DFT results

Crystal	Symmetry	Case	Functional	Remark	Result
AlN	F4̄3m	fully relaxed (111)[112̄] shear deformation	r²SCAN	-	lowest phonon frequency on a small supercell's q-grid at shear strain γ = 31.5% (zone-center acoustic modes omitted, negative for an unstable mode) 6.27 THz
AlNi	Pm3̄m	fully relaxed (112)[111̄] shear deformation	r²SCAN	past the first instability in r2SCAN	lowest phonon frequency on a small supercell's q-grid at shear strain γ = 14% (zone-center acoustic modes omitted, negative for an unstable mode) -0.47 THz; lowest phonon frequency on a small supercell's q-grid at shear strain γ = 17.5% (zone-center acoustic modes omitted, negative for an unstable mode) -2.00 THz; lowest phonon frequency on a small supercell's q-grid at shear strain γ = 28% (zone-center acoustic modes omitted, negative for an unstable mode) -3.62 THz
NZr	Fm3̄m	under uniaxial strain perpendicular to (110), in-plane lattice parameters fixed	r²SCAN	past the first instability in r2SCAN	lowest normal-mode frequency of a small supercell at tensile strain ε = 18% (centre-of-mass translations omitted, negative for an unstable mode) -1.13 THz; lowest normal-mode frequency of a small supercell at tensile strain ε = 21% (centre-of-mass translations omitted, negative for an unstable mode) -2.20 THz
O₂Ti	P4₂/mnm	rutile structure, uniaxial tensile stress along [100]	r²SCAN	past the first instability in r2SCAN	lowest normal-mode frequency of a small supercell at tensile strain ε = 2.5% (centre-of-mass translations omitted, negative for an unstable mode) -1.25 THz; lowest normal-mode frequency of a small supercell at tensile strain ε = 5% (centre-of-mass translations omitted, negative for an unstable mode) -2.65 THz; lowest normal-mode frequency of a small supercell at tensile strain ε = 10% (centre-of-mass translations omitted, negative for an unstable mode) -4.76 THz; lowest normal-mode frequency of a small supercell at tensile strain ε = 15% (centre-of-mass translations omitted, negative for an unstable mode) -6.34 THz; lowest normal-mode frequency of a small supercell at tensile strain ε = 25% (centre-of-mass translations omitted, negative for an unstable mode) -8.06 THz
Ti2AlN	P63/mmc	MAX-phase structure, in tension along [0001], other stresses relaxed	r²SCAN	-	lowest normal-mode frequency of a small supercell at tensile strain ε = 17.5% (centre-of-mass translations omitted, negative for an unstable mode) 1.63 THz
InP	P6₃mc	wurtzite, (101̄0)[1̄21̄0] shear, all other stress components relaxed	r²SCAN	-	lowest phonon frequency on a small supercell's q-grid at shear strain γ = 24.5% (zone-center acoustic modes omitted, negative for an unstable mode) 1.16 THz
O₂Si	P4₁2₁2	α-cristobalite, shear on (011) along [100], other stresses relaxed	r²SCAN	past the first instability in r2SCAN	lowest Γ-point optical mode frequency at a shear strain of 49% (imaginary frequencies given as negative) 2.09 THz
AsB	F4̄3m	[111] tensile test under a steady hydrostatic tensile preload of 2 GPa, otherwise free to deform, stress and strain zeroed after preloading	r²SCAN	-	lowest normal-mode frequency of a small supercell at tensile strain ε = 12.5% (centre-of-mass translations omitted, negative for an unstable mode) 4.40 THz
CoSi2	Fm-3m	fluorite-type structure, under a constant hydrostatic tension of 2 GPa, in shear on (001) along [110], other stresses relaxed, stress and strain counted from the hydrostatic state	r²SCAN	the structure may change to another form before the highest stress; past the first instability in r2SCAN	lowest phonon frequency on a small supercell's q-grid at shear strain γ = 14.9% (zone-center acoustic modes omitted, negative for an unstable mode) -1.47 THz; lowest phonon frequency on a small supercell's q-grid at shear strain γ = 21% (zone-center acoustic modes omitted, negative for an unstable mode) -2.55 THz; lowest phonon frequency on a small supercell's q-grid at shear strain γ = 35% (zone-center acoustic modes omitted, negative for an unstable mode) -4.43 THz